Computed values

According to r2SCAN with spin-orbit coupling, BaFe₃NiP₁₂ (R3̄, No. 148) has an E_inv (r2SCAN, negative for inverted bands) of -0.32 eV.

At the r2SCAN with spin-orbit coupling level, Sr₂Pb (P6₃/mmc, No. 194) shows an E_inv (r2SCAN, negative for inverted bands) of -1.23 eV.

At the r2SCAN with spin-orbit coupling level, LiZrAlC₂ (P2/m, No. 10) shows an E_inv (r2SCAN, negative for inverted bands) of -0.40 eV.

At the r2SCAN with spin-orbit coupling level, Bi₄Po₂S (R3̄m, No. 166) shows an E_inv (r2SCAN, negative for inverted bands) of -1.56 eV.

According to r2SCAN with spin-orbit coupling, SrB₆ (Pm3̄m, No. 221) has an E_inv (r2SCAN, negative for inverted bands) of 0.02 eV.

According to r2SCAN with spin-orbit coupling, Bi2Te3 (R-3m) has an E_inv (r2SCAN, negative for inverted bands) of -0.46 eV.

According to r2SCAN with spin-orbit coupling, GaSbSe (P3̄m1, No. 164) has an E_inv (r2SCAN, negative for inverted bands) of -0.12 eV.

According to r2SCAN with spin-orbit coupling, LiCd4AlAs4 (P-42m) has an E_inv (r2SCAN, negative for inverted bands) of -0.61 eV.

According to r2SCAN with spin-orbit coupling, ordered Cd₀.₅Zn₀.₅O (I4̄2d, No. 122) has an E_inv (r2SCAN, negative for inverted bands) of 0.34 eV.

According to r2SCAN with spin-orbit coupling, FeNiP₆ (C2/m, No. 12) has an E_inv (r2SCAN, negative for inverted bands) of -0.55 eV.

At the r2SCAN with spin-orbit coupling level, PbPdO₂ (Pccm, No. 49) shows an E_inv (r2SCAN, negative for inverted bands) of 0.46 eV.

At the r2SCAN with spin-orbit coupling level, Fe₅OsBe₄Si₆ (P4/mmm, No. 123) shows an E_inv (r2SCAN, negative for inverted bands) of 0.16 eV.

At the r2SCAN with spin-orbit coupling level, Fe₂RuBe₂Si₃ (P4/mmm, No. 123) shows an E_inv (r2SCAN, negative for inverted bands) of 0.01 eV.

According to r2SCAN with spin-orbit coupling, MgGa₂As₂Te₂S₂ (R3̄m, No. 166) has an E_inv (r2SCAN, negative for inverted bands) of -0.15 eV.

At the r2SCAN with spin-orbit coupling level, monoclinic WO₂ (P2₁/c, No. 14) shows an E_inv (r2SCAN, negative for inverted bands) of 0.03 eV.

At the r2SCAN with spin-orbit coupling level, ordered GeSe₀.₈S₀.₂ (C2/m, No. 12) shows an E_inv (r2SCAN, negative for inverted bands) of 0.09 eV.

According to r2SCAN with spin-orbit coupling, ordered TiSe₀.₅S₁.₅ (C2/m, No. 12) has an E_inv (r2SCAN, negative for inverted bands) of -0.21 eV.

At the r2SCAN with spin-orbit coupling level, RaZrS₃ (P6₃/mmc, No. 194) shows an E_inv (r2SCAN, negative for inverted bands) of 0.29 eV.